{"formula": "a single Mo adatom on two layers of pseudomorphic Zn on Cu(100)", "xc": "r2SCAN+rVV10", "remark": "a lower site may have been missed; the adatom is metastable, as it's lower once it enters or rearranges the surface; the adatom is partly embedded, or the surface buckles under it; probably depends on the cell's size; functionals disagree on its spin; the added element's arrangement is assumed", "adatom–surface-atom exchange energy [eV]": -1.978}
{"formula": "isolated Sn adatom on Au(111)", "xc": "r2SCAN+rVV10", "adatom–surface-atom exchange energy [eV]": 0.608}
{"formula": "isolated Ni adatom on Al(110)", "xc": "r2SCAN+rVV10", "remark": "the adatom is metastable, as it's lower once it enters or rearranges the surface", "adatom–surface-atom exchange energy [eV]": -0.339}